DFT results

| formula | space group | system | method | remark | result | measured |
|---|---|---|---|---|---|---|
| BeK4As2 | R-3m | - | HSE06@PBE | - | calculated E_gap 1.58 eV | - |
| Ni3MoGe2Si2 | Pm | - | optB88-vdW | - | density of states within about 0.2 eV of the Fermi energy 0.473 states/eV per atom | - |
| In5P4Sb | R3m | -2% isotropic strain within the (0001) plane | GFN1-xTB (tight binding) | - | E_strain 7.172 meV per atom; mean in-plane stress (negative in compression) -2.089 GPa | - |
| rock-salt TlI | - | - | HSE06@PBE | - | calculated E_g (direct) 2.474 eV | TlI (Cmcm): band gap 2.79 eV |
| ZnMg2O3 | I4/mmm | +4.5% [001]/[110] shear strain | LDA | - | E_strain 7.573 meV per atom; shearing stress 5.777 GPa | - |
| KAlHf2O6 | P4/mmm | - | r2SCAN | - | m_e* 0.38 mₑ | - |
| PtCo2Si6 | P-3m1 | using the Co2NiSi6 cell parameters | PBEsol | - | density of states within about 0.2 eV of the Fermi energy 0.210 states/eV per atom | - |
| Zr2Hf2N3 | R3m | - | PET-OMat-S (machine-learned potential) | - | lowest ω_opt(Γ) (< 0 if imaginary) 64.99 cm^-1 | - |
| MoTiHf2Si4 | Pmmm | - | PBE | - | E_form -0.35 eV/atom | - |
| PbKCl3 | Pm-3m | - | LDA | - | m_e* 0.25 mₑ | - |
| NbHfN2 | Imma | at a pressure of 5 GPa | PET-OMat-S (machine-learned potential) | - | V/N 11.2 Å3/atom | - |
| Bi2AuAgK4 | C2/m | - | PBE | - | directionally averaged hole effective mass (harmonic mean) 1.152 mₑ | - |
| InGa5N6 | P2/m | - | r2SCAN | - | m_e* 0.22 mₑ | - |
| Co4GeSi3 | P21 | +1% uniaxial strain along [001] | LDA | - | calculated E_gap 0.00 eV | - |
| MgHg2S2Se | I-4m2 | - | PBE+D3(BJ) | - | E_form -0.64 eV/atom | - |
| AlGaN2 | P3m1 | +2.4% (0001) biaxial strain, out-of-plane dimension fixed | PBE | - | m_e* 0.21 mₑ | - |
| Ti3SnS8 | P-4m2 | at 5 GPa | SevenNet-0 (machine-learned potential) | - | V/N 17.9 Å3/atom | - |
| ferroelectric NbLiO3 | R3c | -1.5% isotropic strain within the (0001) plane | LDA | - | ε_zz (z normal to the (0001) plane) 0.991 % | - |
| AlIn2As3 | P3m1 | uniaxially strained by -3% along [1-100] | HSE03 | - | calculated E_g (direct) 0.773 eV | - |
| SnGaAg2Cu4 | Amm2 | +2% (010) biaxial strain, out-of-plane dimension fixed | r2SCAN+rVV10 | - | density of states within about 0.2 eV of the Fermi energy 0.264 states/eV per atom | - |
| ZnMnO2 | P1 | - | PBE | - | V/N 12.7 Å3/atom | - |
| CrMn2Ca3O8 | P21 | - | PBE+U | - | E_form -2.62 eV/atom | - |
| CuNi | P-6m2 | - | vdW-DF-C09 | doubtful: it includes the strain energy of another functional's geometry | E − E(CuPt-type) 14.44 meV per atom | - |
| K2Mg3Ga3 | R3m | - | PBE+D3 | doubtful: it includes the strain energy of another functional's geometry | E_form 0.07 eV/atom | - |